Ba-Ag compound Ba₃Ag₂ (I4/mmm)
functional: G₀W₀@r2SCAN
hot-electron lifetime at 2 eV (G0W0): 2.8 fs
G0W0 electron inelastic mean free path at 2 eV: 0.8 nm
G0W0 electron inelastic mean free path at 5 eV: 0.5 nm
G0W0 hole lifetime at 2 eV: 4.1 fs
hot-hole inelastic mean free path λh at 2 eV from one-shot GW: 0.9 nm